| formula | space group | theory | remark | highest zone-center phonon frequency [cm⁻¹] |
|---|---|---|---|---|
| Zn3SnS4 | P4/mmm | GGA-PBEsol | without LO-TO splitting | 303 |